DFT results

With r²SCAN, we obtain for the sodium boride NaB12 (I-42m, no. 121) a heat of formation of 0.0 eV per atom.

With r²SCAN, we obtain for the (114) surface of RbTeO3 (I4mm) (remark: may be polar) a specific surface energy of 0.3 J/m².

With HSE, we obtain for the cadmium tin oxide CdSn2O5 (Cmcm, no. 63) a heat of formation of -1.5 eV per atom.

Calculations on the calcium platinum oxide CaPt6O8 (Pm-3, no. 200) (gap: HSE06, wavelength: 248, period: 100, width: 30, height: 150) with Meep, on r2SCAN yield an extinction ratio of the wire-grid polariser at a wavelength of 248 nm of 22.5 dB and a wire-grid transmittance T at λ = 248 nm of 45 %.

With r2SCAN+rVV10, we obtain for a (113) slab of Mg-Ga-Al compound MgGaAl2 (P4/mmm, no. 123) a specific surface energy of 0.9 J/m².

Calculations on a (210) slab of Sc-Ru-Sn compound Sc3Ru4Sn (P4/mmm, no. 123) with r²SCAN yield a specific surface energy of 2.1 J/m².

With r2SCAN+rVV10, we obtain for Ta4SiAs3 (Pmm2) a volume per atom of 17 Å^3/atom.

With Boltzmann equation in r2SCAN, we obtain for the zinc gallium tin nitride ZnGa2SnN4 (I-42m, no. 121) (temperature: 300) a r2SCAN direction-averaged lattice thermal conductivity κ_L at 300 K of 75.9 W m⁻¹ K⁻¹, a r2SCAN BTE phonon thermal conductivity κ_ph in the direction of poorest heat conduction at 300 K of 74.49 W m⁻¹ K⁻¹, an anisotropy factor κ_lat(max)/κ_lat(min) at T = 300 K from the BTE with the r2SCAN meta-GGA of 1.03, a mean relative phonon linewidth at 300 K (BTE, r2SCAN) of 0.29 % and a coherence fraction κ_C/(κ_P + κ_C) at 300 K from r2SCAN BTE calculations of 0.15 %.

With r²SCAN, we obtain for a (401) slab of zinc cobalt manganese nitride ZnCoMn5N7 (Cm, no. 8) a specific surface energy of 1.0 J/m².

With r2SCAN, from the Fermi surface, we obtain for PtSi2 (Pa-3) a mean intraband plasma frequency of 5.21 eV.

With AMSET without the carriers' screening of phonons (r2SCAN's bands fitted to HSE06's, with spin-orbit coupling), we obtain for CuZnAuSiTe4 (I-4, no. 82) (temperature: 300, bands: hse06, carriers: electrons, doping: 19) an n-type Seebeck coefficient S (10¹⁹ cm⁻³, 300 K, AMSET) of -228 μV/K.

Calculations on the barium aluminum tin telluride Ba3Al8SnTe16 (C2, no. 5) with r²SCAN yield a theoretical E_g of 2.0 eV.